Computed values

When ordered LaSi₀.₈₇₅Ge₀.₁₂₅ (Cm) is calculated with r²SCAN, the density of states within about 0.4 eV of the Fermi level is 0.765 states/eV per atom and the energy of mixing from LaGe and LaSi in the Cmcm structure is 2.282 meV/atom.

When the (100) facet of VPd₇ (I4/mmm) (film thickness 5.8 Å) is calculated with r²SCAN, the work function is 4.8 eV.

We ran HSE06 on B substituting for P in BaPdP (P213) (1 in 16) and found that its substitution energy is 2.5 eV.

When the (100) facet of BaCoSi (P4/nmm) (film thickness 7.8 Å) is calculated with r²SCAN, the work function is 2.8 eV.

When Zn substituting for Al (Zn_Al) in Ta₃Ru₄Al (P4/mmm) (1/4 substitution) is calculated with GGA-PBEsol, the density of states within about 0.4 eV of the Fermi level is 0.651 states/eV per atom.

When In substituting for Al (In_Al) in Rb₂LiAlF₆ (P-3m1) (1/6 substitution) is calculated with HSE06, the calculated widest gap near the Fermi level is 8.502 eV and the calculated gap between filled and empty levels is 8.502 eV.

We ran GGA-PBEsol on the (10-10) facet of SrPtIn (P-62m) (film thickness 13.1 Å) and found that its surface energy is 0.9 J/m².

When Zr₂V₂C₃N (C2/m) is calculated with HSE06, the density of states within about 0.4 eV of the Fermi level is 0.257 states/eV per atom.

When Zn2GeSi2O8 (C2/m) is calculated with MS0 (remark: doubtful: it includes the strain energy of another functional's geometry), the energy of formation is -2.1 eV per atom.

When Ni₁₂CrGe₅ (C2/m) (dopants close together) is calculated with PET-OMat-S (machine-learned potential), the interaction energy of the pair (negative for attraction) is -0.055 eV.

When V2IrCo2 (P4/mbm) is calculated with r²SCAN, the calculated band gap is 0.0 eV.

When rock-salt SnTe is calculated with GGA-PBEsol, the lattice constant a is 6.290 Å. In the lab, SnTe (Fm-3m) shows a = 6.285 Å (NaCl type (B1)).

We ran GGA-PBEsol on TiV2 (P63/mmc) and found that its energy of formation is 0.1 eV per atom.

We ran r2SCAN+rVV10 on a neutral Se monovacancy (V_Se) (site 2 of 4) in Ta₂NbMoSe₈ (P-6m2) (relative to the pure elements, supercell of 36 atoms) and found that its defect formation energy is 2.7 eV.

When the (0001) facet of Mg₃YCu₃ (P6₃/m) (film thickness 10.9 Å) is calculated with r2SCAN+SOC, the density of states within about 0.2 eV of the Fermi level is 0.507 states/eV per atom.

We ran r²SCAN on N substituting for B in Mg2Rh5B4 (Fmmm) (25% N) and found that its lattice constant a is 5.356 Å, its lattice constant b is 9.495 Å, its lattice constant c is 11.03 Å, its mean distance from the doped site to its 5 nearest neighbours is 2.066 Å and its change in volume per atom is -0.522 %.

When Zr₆Ga₂P (P-62m) is calculated with GGA-PBEsol, the density of states within about 0.4 eV of the Fermi level is 0.930 states/eV per atom, the shear modulus (Hill average) is 65.04 GPa, the Young's modulus (Hill average) is 166.6 GPa, the elastic constant C11 is 214.1 GPa, the elastic constant C12 is 80.56 GPa and the elastic constant C13 is 89.03 GPa.

When the (10-10) facet of Mg₃Y₃CuGe₂ (P-62m) (film thickness 12.4 Å) is calculated with HSE06, the density of states within about 0.2 eV of the Fermi level is 0.388 states/eV per atom.

When HfPt₂S₂Se₄ (C2/m) is calculated with HSE06+D3, the calculated band gap is 1.4 eV.

When the (010) facet of PdAg₅ (Cmmm) (film thickness 12.0 Å) is calculated with HSE12 (remark: doubtful: it includes the strain energy of another functional's geometry), the surface energy is 0.8 J/m².

We ran optB88-vdW on a neutral P interstitial (Pᵢ) in ZnP₂O₄H₄ (Pmma) (44-atom simulation cell) and found that its net spin moment of the cell is 1 μB and its largest spin moment on one atom is 0.629 μB.

When CsRb₃Br₄F₄ (Amm2) is calculated with GGA-PBEsol, the mean electron mass is 1.07 electron masses.

We ran r2SCAN+rVV10 on a sheet of TeO3 (C2/m) (3 layers) and found that its ionization potential is 9.6 eV.

When the (110) surface of Ti3Ni2 (P4/mmm) (4.2 Å film) is calculated with HSE06, the work function is 4.0 eV.